Relaxed structures from a DFT study of interstitial Ag near the interface of amorphous Al2O3 on amorphous InGa3Zn2O8

They can include metastable forms and reference structures, such as a clean host or a free molecule. Learned potentials proposed many of the starting structures, and made any amorphous part.

A periodic cell (Al52Ga30In10O158Zn20), relaxed in r2SCAN:
270
Lattice="11 0 0 0 11 0 0 0 25.3497" pbc="T T T"
Ga 8.368 3.761 0.057
O 9.675 5.047 0.128
O 7.869 9.356 0.241
In 2.447 3.882 0.284
O 0.333 10.034 0.311
Zn 7.315 0.227 0.528
Zn 3.631 0.792 0.683
Ga 5.572 5.114 0.909
O 6.012 7.045 0.911
Ga 3.239 7.236 1.024
Ga 9.592 9.136 1.01
O 5.739 3.132 1.136
O 3.738 5.44 1.104
In 10.993 6.232 1.229
O 1.47 7.834 1.269
O 0.209 1.211 1.713
O 2.956 2.378 1.654
Zn 10.648 3.095 1.696
O 8.664 3.205 1.794
O 3.368 10.222 1.753
Zn 1.524 9.862 1.857
O 6.282 0.392 2.165
O 9.006 10.527 2.21
O 0.606 4.598 2.447
O 9.886 7.74 2.395
Ga 6.05 2.129 2.606
O 4.033 7.797 2.628
O 6.125 5.31 2.793
Ga 5.77 7.199 2.892
Ga 10.311 0.453 3.125
Zn 8.021 4.191 3.278
O 7.278 8.105 3.277
Ga 2.799 2.126 3.434
Ga 3.893 10.024 3.482
In 7.282 10.134 3.509
O 0.464 9.942 3.561
O 4.642 2.577 3.841
Ga 10.954 8.174 3.878
O 7.197 2.498 4.026
Zn 4.787 4.618 3.954
O 1.148 6.832 3.989
O 2.84 0.466 4.129
Ga 1.272 4.91 4.125
Zn 8.552 7.069 4.137
O 10.056 1.809 4.34
Zn 3.047 7.173 4.289
O 5.431 9.973 4.459
O 1.727 3.014 4.586
O 3.134 5.203 4.711
O 8.617 5.297 4.66
O 5.093 7.262 5.014
O 2.995 9.017 4.95
O 8.603 10.729 5.013
Zn 1.641 10.44 5.149
Ga 8.364 1.603 5.214
O 9.879 7.977 5.405
Ga 5.517 2.477 5.537
O 5.883 4.292 5.682
Zn 10.763 2.93 5.808
O 0.538 4.74 5.87
Ga 4.659 8.887 5.92
O 6.716 1.254 6.222
Zn 4.8 5.963 6.36
In 2.475 3.862 6.526
O 8.842 2.871 6.556
In 7.746 4.886 6.564
Zn 10.732 6.327 6.637
O 4.066 2.428 6.724
In 9.145 9.594 6.696
O 0.534 10.249 6.663
O 4.544 10.464 6.993
O 7.095 9.184 7.219
O 0.976 2.447 7.447
O 1.371 7.054 7.418
Ga 6.317 10.834 7.352
O 9.209 5.849 7.628
O 3.675 5.113 7.735
O 6.259 6.115 7.653
Zn 1.469 0.563 7.787
O 4.195 8.073 7.764
Ga 0.889 8.727 7.773
O 8.913 0.216 8.147
Ga 4.462 1.916 8.437
O 10.125 8.716 8.381
In 8.044 2.152 8.471
O 6.123 1.127 8.744
Zn 2.899 6.716 8.702
Ga 3.858 9.804 8.658
O 7.123 4.018 8.765
In 6.165 7.867 8.812
O 3.151 0.755 8.896
Ga 5.38 4.859 8.871
O 2.012 9.586 8.882
Ga 0.37 2.743 9.203
Zn 8.845 5.079 9.342
O 9.638 3.208 9.554
O 0.26 0.892 9.74
O 4.527 3.3 9.657
O 5.439 9.686 9.68
O 1.617 3.953 9.831
Ga 9.5 7.874 9.872
Ga 9.596 10.965 9.87
O 4.843 6.3 9.97
O 7.767 7.353 10.01
Zn 1.94 0.074 10.382
O 10.036 6.232 10.488
Zn 6.271 0.224 10.587
O 8.193 1.014 10.602
O 2.072 6.94 10.591
Ga 3.098 3.334 10.817
O 9.831 9.447 10.954
In 0.764 5.388 11.213
O 2.989 9.798 11.324
O 2.465 1.746 11.527
In 9.166 2.586 11.704
Zn 7.879 6.319 11.743
Ga 4.459 6.347 11.777
Ga 2.2 8.279 11.885
O 3.536 4.662 12.041
O 5.304 1.007 12.081
O 10.993 3.537 12.075
O 8.156 4.432 12.109
O 6.096 6.878 12.427
Zn 3.674 0.131 12.556
O 10.292 1.031 12.799
Ga 1.07 1.526 12.784
Ga 9.869 9.089 12.819
O 3.496 7.456 12.972
O 8.512 7.832 12.975
O 0.64 8.322 12.993
O 0.698 5.635 13.31
Ga 6.183 1.841 13.423
O 1.957 0.032 13.509
Ga 6.748 8.224 13.549
O 8.03 2.093 13.631
O 5.977 3.653 13.682
Zn 4.09 4.105 13.773
Al 7.814 4.083 13.818
O 6.566 10.018 13.791
Al 0.161 4.057 13.854
O 1.376 2.773 14.039
Al 0.727 7.061 14.279
O 9.711 10.008 14.411
Ga 9.444 0.924 14.575
O 9.529 4.03 14.578
O 7.493 5.591 14.79
Al 3.756 7.493 14.819
O 4.204 5.688 15.011
O 5.525 1.34 15.134
O 5.776 7.595 15.099
O 3.386 9.294 15.098
Al 2.01 10.455 15.153
O 2.107 6.818 15.291
O 10.344 7.269 15.315
Al 6.487 10.821 15.331
O 3.306 3.418 15.524
Al 5.877 5.767 15.63
Al 8.79 6.47 15.717
Al 1.494 2.5 15.819
O 8.088 0.338 15.923
O 10.556 1.902 15.857
O 0.831 4.289 15.856
Al 2.54 5.128 15.861
Al 9.957 8.982 15.906
O 2.303 0.938 16.053
O 8.287 8.196 16.087
O 0.674 9.646 16.057
Al 4.809 2.678 16.175
Al 9.851 3.558 16.373
O 5.844 4.104 16.491
O 5.76 9.783 16.532
Al 6.613 8.189 16.74
Al 4.089 9.343 16.748
O 8.155 2.852 16.936
O 9.04 5.173 16.931
O 4.103 7.628 17.016
O 6.734 6.345 17.186
Al 7.375 4.398 17.362
Al 8.046 1.196 17.483
O 2.644 5.292 17.609
O 2.924 10.176 17.649
O 4.361 1.916 17.661
O 1.612 2.573 17.776
Al 1.167 9.609 17.8
Al 2.729 1.007 17.919
O 10.388 3.469 18.209
Al 2.935 6.967 18.156
O 10.277 9.112 18.183
O 6.614 0.604 18.334
O 1.475 7.944 18.26
Al 1.285 4.335 18.375
O 9.445 0.822 18.501
O 6.936 8.516 18.462
O 0.978 0.225 18.601
Al 0.003 1.815 18.577
O 0.206 5.724 18.611
Al 7.33 6.82 18.939
Al 9.557 5.05 18.964
Al 10.833 7.429 19.009
O 7.603 4.711 19.094
O 9.07 6.838 19.11
Al 5.181 1.528 19.204
Al 6.449 10.03 19.365
Al 9.539 10.262 19.385
O 4.797 9.295 19.635
O 3.43 0.91 19.672
O 3.562 6.782 19.773
O 1.97 4.254 20.096
O 6.044 6.393 20.079
O 5.993 2.838 20.159
O 8.027 10.074 20.235
O 0.556 1.928 20.29
Al 1.105 0.165 20.493
Al 6.199 4.638 20.495
O 5.697 0.371 20.582
Al 5 7.797 20.639
O 2.195 9.717 20.614
O 9.874 4.7 20.719
O 0.259 7.464 20.734
Al 3.881 10.447 20.675
Al 3.039 5.497 20.83
O 10.536 10.36 20.801
Al 1.381 3.064 21.317
O 4.475 4.623 21.41
Al 6.604 1.621 21.508
Al 0.201 5.776 21.621
Al 1.819 8.145 21.569
O 6.362 8.508 21.618
O 8.302 2.158 21.739
Al 8.829 3.922 21.899
O 1.952 6.289 21.943
O 3.716 8.17 21.922
Al 7.689 9.548 21.905
O 7.269 4.815 21.982
O 2.813 2.431 22.207
O 1.129 0.407 22.286
O 0.61 4.082 22.483
O 3.99 10.892 22.527
Al 4.239 3.371 22.634
Al 10.722 10.216 22.616
O 9.2 9.069 22.737
O 7.074 0.058 22.782
O 5.728 2.431 22.833
O 10.144 6.04 23.012
Al 2.586 0.853 23.052
O 0.91 8.859 23.072
Al 8.754 1.647 23.433
Al 6.711 5.736 23.409
Al 4.282 7.86 23.534
Al 5.451 10.701 23.537
O 9.275 3.44 23.588
O 5.143 6.375 23.611
Al 9.412 7.497 23.592
O 10.082 0.552 23.862
O 7.73 7.077 23.985
Al 10.864 4.449 24.124
O 5.473 9.06 24.221
O 4.122 3.443 24.392
O 2.159 0.783 24.726
Al 5.769 2.565 24.713
O 2.95 8.029 24.689
O 7.646 1.92 24.842
O 6.737 4.521 24.767
Al 1.117 8.482 24.824
O 5.267 0.798 24.923
O 1.202 5.402 24.98
O 0.429 2.856 25.107
O 10.333 7.842 25.072
Al 6.735 8.11 25.062
Al 0.426 0.975 25.231

A periodic cell (AgAl104Ga60In20O316Zn40, charge +3), relaxed in HSE06:
541
Lattice="11 11 0 -11 11 0 0 0 25.3497" pbc="T T T"
O 7.828 9.323 0.126
Ga -2.626 14.876 0.071
Ga -2.648 3.902 0.211
O -3.185 9.358 0.23
O 0.275 9.965 0.286
In 2.502 14.858 0.33
O 0.374 21.006 0.267
In 2.512 3.885 0.372
Zn 7.151 11.202 0.461
Zn -3.755 11.219 0.584
O -5.423 7.169 0.684
Zn -7.357 11.704 0.674
Zn 3.594 11.706 0.652
O -1.894 16.651 0.659
Ga -1.374 20.279 0.746
O 6.361 6.92 0.865
Ga -5.433 16.07 0.944
O 3.757 5.508 0.953
Ga 3.177 7.264 1.002
Ga -1.455 9.131 0.954
Ga 5.513 16.223 0.96
Ga 3.492 18.326 0.972
O -2.124 5.494 1.132
O 3.655 16.442 1.112
In -0.121 6.182 1.232
O 1.4 7.734 1.21
O -5.218 14.129 1.179
O 5.778 14.214 1.182
In 0.149 17.247 1.212
O 1.569 18.808 1.204
O -1.98 2.886 1.605
Zn -0.049 2.924 1.71
O 3.293 10.13 1.736
O 0.214 12.111 1.692
O -7.994 13.338 1.665
O 2.961 13.311 1.658
Zn -0.234 13.992 1.676
O -2.173 14.276 1.734
Ag -2.852 17.961 1.74
O 0.367 1.036 1.773
O -7.692 10.177 1.772
Zn -9.54 9.757 1.929
Zn 1.434 9.781 1.873
O 9.012 10.505 2.11
O -2.027 10.505 2.197
O -4.739 11.352 2.238
O 6.217 11.396 2.154
O -1.107 18.76 2.238
O -1.169 7.797 2.335
O 0.773 4.54 2.364
O 0.648 15.556 2.387
O 3.999 7.734 2.62
Ga 6.038 13.15 2.604
Ga -4.915 13.098 2.652
O -5.051 5.528 2.801
Zn -2.756 6.414 2.774
O -7.089 7.827 2.767
O -5.06 16.351 2.814
O -3.8 7.998 3.109
O 7.266 8.045 3.148
Ga -0.707 11.382 3.13
Ga 10.266 11.419 3.142
Ga 5.617 7.154 3.2
Zn -2.3 3.701 3.274
Zn -2.778 15.152 3.329
Ga -5.428 7.296 3.378
Ga 3.923 10.006 3.432
In 7.325 10.163 3.403
Ga -8.173 13.019 3.438
Ga 2.816 13.068 3.444
Ga -7.161 9.9 3.49
In -3.725 9.993 3.5
O 0.413 9.847 3.585
O 0.313 20.817 3.597
O 0.937 6.767 3.912
O -6.339 13.478 3.874
O -3.684 13.516 3.945
O 7.288 13.462 3.906
O 4.647 13.569 3.852
Zn 4.722 15.608 3.925
Ga -0.325 8.108 3.954
Zn -6.25 15.495 4.028
O 0.858 17.786 3.993
Ga -0.398 19.091 3.952
Ga 1.298 4.873 4.115
O -8.212 11.367 4.143
O 2.884 11.4 4.126
Ga 1.208 15.846 4.106
Zn 2.759 7.226 4.202
O -0.973 1.906 4.284
O -2.328 5.258 4.315
O 5.504 9.806 4.319
Zn 2.746 18.168 4.296
O -5.607 9.744 4.427
O -0.959 12.719 4.362
O 1.897 3.075 4.567
O 1.744 13.978 4.569
O 3.179 5.388 4.714
O 3.037 16.247 4.651
O -2.674 16.402 4.708
O 3.135 8.929 4.92
O 8.657 10.77 4.897
O -8.082 8.938 5.034
O -2.451 10.64 5.012
Zn -3.236 18.2 5.028
O 5.615 7.25 5.113
Zn -9.457 10.332 5.127
Zn 1.673 10.303 5.107
O -5.91 7.207 5.195
Ga -2.7 12.51 5.19
Ga 8.294 12.589 5.212
O -1.512 19.055 5.402
O -0.974 8.028 5.636
Ga -5.636 13.368 5.631
Ga 5.454 13.464 5.57
O 5.879 15.27 5.625
O -5.232 15.165 5.745
O 0.545 4.7 5.849
O 0.448 15.647 5.823
Zn -0.343 2.954 5.921
Ga 4.8 8.886 5.904
Zn -0.294 13.816 5.858
Ga -6.444 8.831 6.008
O -4.393 12.131 6.097
O 6.641 12.181 6.109
In -3.228 5.014 6.211
Zn 4.726 5.967 6.361
O -2.268 2.88 6.529
In 2.4 14.856 6.519
Zn 4.765 16.844 6.462
In 2.414 3.823 6.595
Zn -0.257 6.349 6.608
O -2.234 13.752 6.561
In -3.339 15.684 6.608
In -1.925 9.528 6.738
In 9.139 9.711 6.708
O 0.682 10.265 6.697
O 4.013 13.449 6.726
O 0.434 21.226 6.659
O -7.053 13.349 6.805
Zn -0.277 17.14 6.802
O 4.561 10.474 6.908
O -6.501 10.417 7.021
O 7.073 9.186 7.086
O -3.943 9.144 7.268
Ga -4.726 10.789 7.352
Ga 6.314 10.842 7.406
O 1.289 18.045 7.402
O 0.93 2.413 7.455
O -1.826 5.723 7.465
O 1.348 7.054 7.47
O 0.938 13.482 7.478
O 4.276 8.038 7.624
O -1.885 16.74 7.603
O -4.772 17.052 7.629
O 3.616 5.096 7.734
O -4.726 5.99 7.69
O 3.54 16.091 7.73
O -6.839 8.036 7.831
Ga 0.883 8.744 7.802
Zn -9.564 11.512 7.829
Zn 1.48 11.624 7.76
Ga 0.805 19.709 7.793
O -2.106 11.19 8.132
O 8.809 11.255 8.158
Ga 4.411 12.935 8.436
O -0.954 19.712 8.376
O -0.86 8.812 8.474
Ga 3.868 9.78 8.545
Ga -6.561 12.88 8.51
In -2.953 13.1 8.546
In 8.031 13.252 8.526
Zn 2.844 6.7 8.74
Ga -7.168 9.779 8.72
O -4.884 12.103 8.713
O 6.11 12.215 8.691
O -3.92 14.958 8.749
Zn 2.845 17.673 8.714
In -4.851 7.812 8.824
In 6.16 7.824 8.768
O -9.04 9.607 8.823
O 3.148 11.702 8.836
O 2.107 9.423 8.949
Ga -5.663 15.84 8.868
O -7.852 11.71 8.954
Ga 5.477 15.827 9.018
Ga 0.372 2.737 9.235
O -3.86 4.011 9.152
Zn -2.211 5.16 9.257
Ga 0.357 13.722 9.262
Zn -2.2 16.061 9.367
O -1.34 3.227 9.547
O 5.511 9.747 9.492
O -1.38 14.188 9.573
O 4.459 14.309 9.64
O 0.233 0.872 9.714
O -5.557 9.655 9.685
O 0.282 11.851 9.709
O -6.499 14.296 9.671
O 1.617 3.945 9.842
Ga -1.378 10.915 9.837
O 4.812 6.313 9.933
Ga -1.484 7.902 9.938
Ga 9.55 11.003 9.883
O 1.577 14.959 9.867
Ga -1.556 18.891 9.889
O -6.147 6.287 10
O -3.204 7.294 9.969
O -3.272 18.311 9.98
O -0.905 6.234 10.37
Zn 1.986 11.02 10.355
Zn -9.094 11.084 10.416
O -0.986 17.245 10.447
Zn -4.716 11.183 10.602
Zn 6.258 11.284 10.553
O -2.783 11.989 10.582
O 8.183 12.07 10.603
O 2.03 17.928 10.581
O 2.127 6.901 10.671
Ga 3.08 3.339 10.849
Ga 3.066 14.357 10.843
O -1.233 20.467 10.944
O -1.186 9.457 11.011
In 0.744 5.399 11.227
In 0.706 16.397 11.216
O -8.039 9.777 11.296
O 3.026 9.79 11.365
O -8.56 12.748 11.538
O 2.44 12.744 11.495
In -1.835 2.651 11.706
In -1.844 13.557 11.737
Zn -3.146 6.332 11.769
Ga 4.408 6.365 11.753
Zn -3.176 17.312 11.769
Ga 4.468 17.357 11.809
Ga 2.209 8.289 11.926
Ga 2.185 19.259 11.878
O 3.567 4.657 12.048
O 3.568 15.665 12.05
O -0.004 3.574 12.08
O -5.687 11.99 12.086
O 5.322 12.031 12.072
O -0.035 14.536 12.074
O -2.844 15.427 12.115
O -2.808 4.476 12.163
O -4.907 6.933 12.43
O 6.051 6.912 12.398
Zn -7.321 11.095 12.549
Zn 3.704 11.135 12.568
O -0.702 1.084 12.798
Ga 1.081 1.528 12.828
O -0.691 12.038 12.832
Ga 1.087 12.522 12.796
Ga -1.155 20.081 12.804
Ga -1.123 9.103 12.88
O -2.525 18.849 12.949
O 3.498 7.458 12.999
O -2.486 7.855 12.983
O 0.646 8.335 13.018
O 3.48 18.46 12.973
O 0.613 19.303 12.96
O 0.689 5.66 13.324
O 0.688 16.622 13.301
Ga -4.812 12.834 13.429
Ga 6.204 12.867 13.415
Ga 6.717 8.244 13.531
O -9.035 11.028 13.517
O 1.991 11.054 13.517
Ga -4.238 8.254 13.573
O -2.963 13.087 13.624
O 8.044 13.117 13.626
O -5 14.645 13.698
O 6.002 14.671 13.694
Zn 4.131 4.136 13.785
O -4.42 10.045 13.809
O 6.552 10.035 13.782
Al 0.148 15.046 13.843
Al -3.178 15.079 13.829
Zn 4.125 15.13 13.785
Al -3.167 4.102 13.851
Al 0.163 4.079 13.857
O 1.374 13.784 14.042
O 1.375 2.8 14.052
Al 0.738 7.075 14.307
Al 0.724 18.052 14.256
O 9.713 10.031 14.372
O -1.265 10.022 14.468
O -1.454 4.041 14.601
Ga -1.538 11.931 14.603
Ga 9.45 11.961 14.563
O -1.467 15.021 14.592
O -3.491 5.612 14.813
Al -7.249 7.505 14.836
Al 3.767 7.498 14.829
O -3.49 16.596 14.802
O 4.227 5.706 15.031
O 4.217 16.712 15.017
O -5.209 7.62 15.107
O 5.801 7.61 15.103
O -7.609 9.308 15.091
O 3.418 9.304 15.093
Al 2.049 10.471 15.148
O -5.467 12.357 15.142
O 5.54 12.365 15.122
Al -8.983 10.465 15.168
O 2.126 6.823 15.305
O -0.638 7.289 15.349
Al -4.504 10.844 15.348
Al 6.499 10.846 15.315
O 2.1 17.814 15.27
O -0.666 18.277 15.274
O 3.327 3.437 15.525
O 3.321 14.436 15.519
Al -5.111 5.802 15.64
Al -5.103 16.787 15.641
Al -2.201 6.5 15.736
Al -2.208 17.486 15.734
Al 1.511 2.525 15.826
Al 1.512 13.508 15.818
Al -1.034 19.993 15.834
O -0.438 1.917 15.872
O 0.859 4.307 15.888
Al 2.564 5.139 15.872
O -2.91 11.38 15.929
O 8.098 11.37 15.903
O -0.423 12.911 15.887
O 0.838 15.29 15.884
Al 2.547 16.136 15.852
Al -1.006 8.995 15.972
O 0.735 9.647 16.042
O -8.692 11.956 16.047
O -2.696 8.221 16.098
O 2.341 11.951 16.052
O -2.683 19.22 16.099
O 0.664 20.652 16.053
Al -6.173 13.701 16.181
Al 4.836 13.711 16.167
Al -1.132 3.579 16.381
Al -1.119 14.579 16.385
O -5.232 9.804 16.544
O 5.791 9.809 16.526
O -5.134 15.127 16.506
O 5.862 15.139 16.492
Al -4.365 8.219 16.746
Al 6.638 8.22 16.736
Al -6.901 9.358 16.738
Al 4.125 9.36 16.728
O -1.939 5.197 16.939
O -1.931 16.195 16.948
O -2.833 2.883 16.952
O -6.911 7.641 16.98
O 4.133 7.652 17.028
O -2.814 13.885 16.967
O -4.254 6.382 17.189
O -4.235 17.377 17.187
Al -3.608 4.435 17.358
Al -3.601 15.426 17.364
Al -2.936 12.226 17.485
Al 8.068 12.22 17.464
O 2.675 5.311 17.617
O -8.081 10.183 17.626
O 2.637 16.311 17.594
O 2.988 10.199 17.657
O -6.627 12.932 17.662
O 4.411 12.953 17.661
O 1.635 2.584 17.77
Al 1.234 9.625 17.765
O 1.639 13.569 17.764
Al 1.162 20.611 17.798
Al -8.257 12.014 17.906
Al 2.789 12.032 17.903
O -0.709 9.126 18.092
Al 2.941 17.977 18.131
O -0.585 3.49 18.197
Al 2.964 6.982 18.158
O -0.572 14.489 18.223
O -0.687 20.122 18.233
Al 1.305 4.346 18.349
O 1.507 7.969 18.257
O -4.367 11.645 18.342
O 6.644 11.627 18.339
Al 1.287 15.34 18.342
O 1.482 18.944 18.259
Al 0.016 1.826 18.529
O -4.049 8.545 18.471
O 6.937 8.548 18.465
O -1.524 11.832 18.478
O 9.453 11.833 18.493
Al 0.04 12.811 18.527
O 0.241 5.737 18.627
O -10.012 11.239 18.576
O 1.012 11.21 18.586
O 0.229 16.728 18.705
Al -3.633 6.845 18.928
Al -3.651 17.856 18.929
Al -1.426 5.072 18.95
Al -0.139 7.448 18.96
Al -1.436 16.068 18.992
Al -0.159 18.454 19.015
O -3.377 4.793 19.081
O -1.889 6.878 19.081
O -3.41 15.763 19.1
O -1.915 17.856 19.109
Al -5.806 12.541 19.199
Al 5.248 12.575 19.203
Al -1.427 10.263 19.327
Al -4.523 10.069 19.376
Al 6.491 10.085 19.367
Al 9.557 10.279 19.379
O -6.188 9.364 19.604
O 4.861 9.363 19.713
O -7.529 11.913 19.668
O 3.511 11.952 19.661
O 3.626 17.792 19.727
O 3.585 6.809 19.786
O 2.047 15.229 20.032
O 2.034 4.258 20.075
O -4.896 6.458 20.111
O 6.093 6.475 20.133
O 6.094 13.92 20.112
O 0.581 1.937 20.237
O -2.926 10.108 20.207
O 8.051 10.055 20.243
O 0.593 12.901 20.244
O -5.034 13.928 20.151
Al 1.106 11.147 20.468
Al -9.908 11.193 20.463
Al -4.771 15.715 20.495
Al 6.276 15.711 20.505
Al -5.981 7.844 20.592
O -8.838 9.746 20.576
O 2.244 9.743 20.627
O -5.203 11.452 20.612
O 5.818 11.483 20.641
O -1.118 4.724 20.689
O 0.278 7.523 20.687
Al 5.024 7.851 20.679
Al -7.152 10.43 20.661
Al 3.904 10.516 20.673
O 0.247 18.501 20.744
Al 3.039 5.529 20.841
O -0.443 10.325 20.758
O -1.174 15.736 20.762
Al 3.1 16.49 20.764
O -0.471 21.413 20.802
Al 1.414 3.058 21.238
Al 1.477 14.022 21.207
Al -4.392 12.795 21.446
O 4.507 15.588 21.36
O 4.493 4.723 21.522
Al 0.127 5.853 21.531
Al 1.82 8.151 21.541
Al 6.696 12.843 21.457
Al 0.236 16.787 21.541
Al 1.822 19.162 21.523
O -4.665 8.641 21.574
O -7.298 8.26 21.839
O 6.328 8.603 21.755
O 1.878 6.262 21.931
O 3.699 8.102 21.94
Al -3.279 9.573 21.856
Al 7.738 9.565 21.914
O -2.696 13.248 21.9
O 1.985 17.283 21.852
O -3.704 4.866 22.028
O 8.367 13.345 21.967
Al -2.145 14.992 22.028
O -3.746 15.827 22.008
Al -2.028 4.196 22.138
O 2.838 13.41 22.198
O -8.194 13.474 22.225
O 1.111 11.401 22.267
O -9.872 11.452 22.267
O 0.651 15.015 22.347
O 0.525 3.994 22.4
O -6.988 10.943 22.472
O 4 10.906 22.506
Al -0.273 10.189 22.57
Al 4.25 14.377 22.619
Al -0.243 21.232 22.59
O -1.805 9.064 22.701
Al -6.76 14.385 22.653
O -1.741 20.075 22.706
O -1.091 6.04 22.812
O -5.286 13.421 22.843
O 5.729 13.428 22.828
O -3.796 11.072 22.859
O 7.241 11.091 22.884
O 0.904 8.844 23.043
Al 2.57 11.838 23.032
Al -8.401 11.859 23.019
O -0.688 17.03 23.026
O 0.953 19.884 23.037
Al -4.349 5.761 23.418
O -5.912 6.399 23.376
Al -6.709 7.909 23.436
Al -2.484 12.306 23.436
Al -4.258 16.754 23.422
Al -1.68 7.488 23.541
Al -5.526 10.764 23.471
Al 5.493 10.838 23.475
Al 8.564 12.4 23.479
Al -1.462 18.491 23.508
Al 4.269 8.041 23.557
O -0.961 11.496 23.839
O -1.7 14.775 23.784
O -3.147 18.065 23.84
O -1.664 3.757 23.938
O 5.363 6.717 23.856
O 10.068 11.519 23.898
Al 0.039 15.291 23.948
O -3.348 7.108 24.015
Al 0.09 4.037 24.062
O -5.542 9.128 24.122
O 5.427 9.232 24.263
O -6.868 14.463 24.415
O 4.115 14.463 24.38
O -8.008 8.035 24.627
O 2.912 8.06 24.684
O -8.782 11.66 24.69
O 2.126 11.712 24.699
Al -5.204 13.574 24.733
Al 5.79 13.65 24.735
O -4.323 4.574 24.801
Al 6.685 8.059 24.778
Al 1.048 8.45 24.789
O -4.311 15.511 24.753
Al 1.206 19.48 24.777
O -5.704 11.801 24.918
O 5.243 11.865 24.912
O -3.352 12.937 24.865
O 7.584 12.95 24.858
O 0.975 5.215 25.027
O -0.705 7.763 25.002
Al -4.366 8.164 25.038
O 1.089 16.255 24.995
O -0.588 18.868 25.001
O 0.605 2.676 25.094
O 0.429 13.787 25.055
Al 0.502 0.838 25.23
Al 0.393 11.903 25.19
